DFT results

compound; theory; remark; BDE(0 K) [eV]
cleavage of the Ir(CO)2–H bond in gas-phase IrH(CO)2; ωB97M-V//ωB97X-D3(BJ); "not checked against measurements; includes a large, rough spin-orbit shift"; 2.66